First-principles data

Calculations on a neutral Ru vacancy in RuFe2Ga (F-43m) (32-atom cell) with DFT-r2SCAN yield an average outward movement of the atoms coordinating the defect site of -0.107 Å and a max. displacement of host atoms of 0.201 Å.

Calculations on the (112̄0) facet of trigonal ordered Mg₀.₅Zn₀.₅S (No. 156) (3.9 Å thin film) with PBEsol+D3 yield a computed lowest direct bandgap of 3.329 eV.